GGA-PBEsol predicts that monoclinic MoTaW2 (#10) has a theoretical E_gap of 0.00 eV.